Relaxed structures from a DFT study of the recoil ejection of Al2Cl5 from the surface of hydroxylated α-Al2O3(0001), with 15.3 bridging OH per nm², then modified (OH replaced by Cl: 15.3 per nm²)

They can include metastable forms, forms that only their symmetry keeps from distorting, and reference structures, such as a clean host or a free molecule. Many lattices were held, and may come from another functional. Learned potentials proposed many of the starting structures, and made any amorphous part.

A slab (49 Al, 21 Cl and 63 O atoms), relaxed in r2SCAN with the first 35 atoms held:
133
Lattice="12.5758 0 0 -6.2879 10.891 0 0 0 26.5" pbc="T T F"
Al 0.001 0 2
Al 8.085 1.556 2
Al 3.594 3.112 2
Al -0.897 4.668 2
Al 7.187 6.224 2
Al 2.696 7.78 2
Al -1.796 9.335 2
O 11.002 0.59 2.137
O 1.299 1.069 2.137
O 3.871 1.453 2.137
O 6.511 2.146 2.137
O 9.383 2.625 2.137
O -0.621 3.009 2.137
O 2.019 3.702 2.137
O 4.892 4.181 2.137
O 7.464 4.565 2.137
O -2.472 5.258 2.137
O 0.401 5.737 2.137
O 2.972 6.121 2.137
O 5.612 6.814 2.137
O -4.091 7.293 2.137
O -1.519 7.677 2.137
O 1.121 8.369 2.137
O 3.994 8.848 2.137
O 6.565 9.233 2.137
O -3.37 9.925 2.137
O -0.498 10.404 2.137
O 2.074 10.789 2.137
Al 5.391 1.038 3.002
Al 0.899 2.594 3.002
Al 8.984 4.149 3.002
Al 4.492 5.705 3.002
Al 0.001 7.261 3.002
Al -4.491 8.817 3.002
Al 3.594 10.373 3.002
Al 2.718 0.529 3.275
Al 10.784 2.097 3.275
Al 6.276 3.624 3.256
Al 1.794 5.171 3.269
Al -2.685 6.742 3.296
Al 5.392 8.295 3.277
Al 0.881 9.854 3.28
O -0.233 1.588 4.246
O 5.867 5.228 4.219
O 4.301 0.048 4.256
O 6.844 0.577 4.262
O 2.309 2.103 4.291
O 5.122 2.501 4.304
O 7.873 3.168 4.254
O 10.352 3.667 4.282
O 0.597 4.047 4.254
O 3.357 4.747 4.302
O 8.67 5.652 4.276
O -1.11 6.272 4.257
O 1.427 6.801 4.269
O 4.178 7.195 4.26
O 7.008 7.859 4.343
O -3.09 8.314 4.336
O -0.251 8.703 4.29
O -4.806 10.277 4.253
O 9.624 0.931 4.361
O 2.484 9.431 4.359
O 4.984 9.879 4.356
Al 8.097 1.59 5.14
Al 2.687 7.795 5.148
Al -0.006 0.018 5.157
Al 7.103 6.162 5.177
Al -0.918 4.658 5.294
Al 3.597 3.108 5.359
Al -1.752 9.301 5.356
Al 0.879 2.609 5.534
Al 0.023 7.252 5.542
Al -4.449 8.91 5.542
Al 5.4 1.011 5.552
Al 8.992 4.202 5.577
Al 4.474 5.725 5.55
Al 3.605 10.39 5.696
O -0.623 3.156 6.339
O 7.48 4.786 6.308
O 5.762 6.76 6.29
O 1.125 0.97 6.385
O 6.711 2.067 6.446
O 2.126 3.52 6.437
O 4.681 4.194 6.442
O -2.333 5.108 6.432
O 0.199 5.686 6.391
O 2.955 6.335 6.449
O -3.191 9.838 6.357
O -0.59 10.328 6.357
O 3.987 1.639 6.467
O -1.373 7.842 6.478
O 6.634 9.499 6.543
O 8.385 0.139 6.64
O 11.224 0.477 6.624
O 9.152 2.556 6.558
O 1.349 8.214 6.564
O 3.812 8.743 6.627
Al 6.254 3.758 6.937
Al 2.794 0.519 6.971
Al 1.713 5.088 6.963
Al 10.827 2.165 7.204
Al 5.479 8.238 7.177
Al 0.829 9.84 7.218
Al -2.113 6.546 7.363
Cl -4.236 7.343 7.388
Al 0.296 0.148 7.817
Al 7.939 1.653 7.776
Al 2.737 7.593 7.785
O 2.045 0.173 8.565
Cl 6.41 0.423 8.948
Cl -0.074 2.115 8.949
Cl 4.63 6.9 8.894
Cl 6.942 3.554 8.988
Cl 1.718 5.721 9.033
Cl 9.589 1.581 9.198
Cl 1.991 9.028 9.228
Cl 5.624 9.68 9.222
Cl -1.733 6.279 9.42
Al 2.646 0.412 10.165
Cl 3.639 2.216 10.459
Cl -2.584 9.486 10.794
Cl 7.616 7.362 11.554
Cl 5.292 5.085 11.734
Cl 1.183 0.179 11.872
Cl 3.928 7.93 12.616
Al -4.115 9.17 12.634
Cl 8.036 3.174 12.865
Al 5.82 7.102 12.934
Al 6.127 3.846 13.345
Cl -2.575 9.059 14.041
Cl 6.702 8.891 14.119
Cl 4.755 2.568 14.238
Cl 6.336 5.716 14.649
